Calculated properties

We ran r²SCAN on Li2Ca2Br3Cl3 in P1 and found that its static ε_r is 8.5.